Calculated properties

r²SCAN predicts that AgTiNbO5 (space group No. 14) has a crystal density of 4.97 g/cm^3, an energy relative to competing phases of 32 meV atom⁻¹ and a cohesive energy of 6.05 eV/atom.
r²SCAN gives HoCu4Au (space group No. 216) a bulk modulus of 135 GPa.